Simulation summary

When an O vacancy with 2 added H atoms near the amorphous Al<sub>2</sub>O<sub>3</sub>/bixbyite In<sub>2</sub>O<sub>3</sub>(001) interface (z = 1.9 Å into amorphous Al<sub>2</sub>O<sub>3</sub>, with z = 0 at interface 1) is calculated with TASK (remark: one site in one model; the passivant doesn't stay bonded at the defect; includes a wider rearrangement of the stack; the same calculation in HSE06 missed its lab check), the transition level above valence band of bixbyite In2O3 (+4/+2) is 2.03 eV.